crystal	space group	expt.	functional	result
VF4	Pbam, no. 55	-	r2SCAN+U+rVV10	dNN(V–F) 1.73 Å
FeNaGe2O6	C2/c, no. 15	-	r2SCAN+U	mean Na Bader volume 8.3 Å^3; mean Fe Bader volume 7.7 Å^3; mean Ge Bader volume 7.5 Å^3; mean O Bader volume 14.4 Å^3
LiCr2N3	Cmcm	-	r2SCAN with spin–orbit coupling	mL(Cr) with spins along the a direction -0.022 μB; Cr orbital moment for magnetization along [0 1 −0.07] -0.020 μB
ZrY7	Fm-3m, no. 225	-	r²SCAN	density of states at the Fermi level 1.23 per eV per atom
CuDyEuS3	Pnma, no. 62	-	r²SCAN	electron DOS mass mde 1.0 m₀; effective DOS Nc (T = 300 K) 2.6e+19 cm⁻³; ΔE to next CB (same spin) 0.18 eV; mh* (DOS) 49 m₀; effective density of states at the valence band edge at 300 K 8.7e+21 cm⁻³; energy separation to the next valence band of the same spin 0.00 eV
Bi3NaO4I2	Amm2, no. 38	-	r²SCAN	formation enthalpy -1.3 eV per atom
La3SbI3	I4132, no. 214	-	r2SCAN+rVV10	unscreened Drude ħω_p 1.56 eV; lowest-energy plasmon 9.80 eV; percentage of solar radiation absorbed by an opaque slab 64 %; visible transmittance T_vis at a film thickness of 10 nm 74 %; average interband dielectric loss factor ε″ over the 800–2500 nm band 17
CdCl2-type CoCl2	-	bulk modulus = 22.9 GPa	r2SCAN+U+rVV10	hydrostatic pressure coefficient of the energy gap -28.6 meV/GPa; calculated dE_g/d ln V 0.67 eV; calculated direct-gap volume deformation potential aV 0.85 eV; d ln μ/d ln V of the magnetic moment μ 0.02; inverse volume compressibility 23.3 GPa
PtRhNiZr	Pmmm, no. 47	-	r²SCAN	DOS at EF with SOC 0.47 per eV per atom; atomization energy per atom with SOC 5.95 eV per atom
Hg2PbTl2Se4	C2/m, no. 12	-	r2SCAN+rVV10	dNN(Hg–Se) 2.61 Å; dNN(Pb–Se) 3.07 Å; dNN(Tl–Se) 3.36 Å
Ba2CeTiO6	C2/m	-	HSE	calculated Eg (direct) 4.08 eV; calculated Eg (with SOC) 3.92 eV
Zn2Ir2NiCoTa2	P-4m2, no. 115	-	r²SCAN	ρλ along the worst axis 16.3 ×10⁻¹⁶ Ω m²
Ce2MnO2Te2	C2/m	-	r²SCAN	dNN(Mn–O) 2.07 Å; dNN(Ce–O) 2.35 Å; dNN(Mn–Te) 2.98 Å
CsLiNpBr5	P-1	-	HSE	calculated Eg (direct) 3.55 eV
CrMn2GeSe6	R3, no. 146	-	r²SCAN	shear modulus 30.2 GPa; Young's modulus 79.1 GPa; Poisson's ratio 0.31; mass density 5.54 g/cm3; inverse volume compressibility 68.6 GPa; elastic anisotropy (universal index) 0.13
CuAg2O2	Immm, no. 71	-	r2SCAN+U	density of states at the Fermi level 0.13 per eV per atom